With r²SCAN+D3(BJ), we obtain for ILiO₂ [P4₂/ncm] (remark: doubtful) an effective mass of electrons of 1.90 m0.
Calculations on P₂Pt₈Sb [C2/m] with r2SCAN yield a D_calc of 16.32 g/cm³, an average nearest-neighbor distance ⟨d_NN⟩ of 2.386 Å, a lattice parameter a of 7.463 Å, a unit cell dimension b of 13.56 Å, a c of 3.647 Å and a conventional unit cell angle β of 105.9 deg.
Calculations on C₉H₈BrNO₂ [P-1] (8 GPa) with r²SCAN+D3(BJ) yield a hole effective mass (harmonic mean over directions) of 0.723 m0.
With HSE06, we obtain for Pb₃Ru₇ [C2/m] a calculated VBM–CBM gap of 0.00 eV.